Calculated properties

trigonal Sn2NbSe3Te3 in P3m1 by v2-sregTM => density of states within about 0.2 eV of the Fermi energy 0.495 states/eV per atom
monoclinic Ca2Pd2Sn3Ge in Cm by DFT-PBEsol => density of states within about 0.2 eV of the Fermi energy 0.359 states/eV per atom
rhombohedral WTa2Mo2C5 in R3m by LAK => density of states within about 0.2 eV of the Fermi energy 0.444 states/eV per atom
orthorhombic MnFe3PtNi3 in Imm2 by vdW-DF2 => density of states within about 0.2 eV of the Fermi energy 1.058 states/eV per atom, spin polarisation of the electronic states near the Fermi level -12.97 %, maximum site-projected spin moment 2.903 μ_B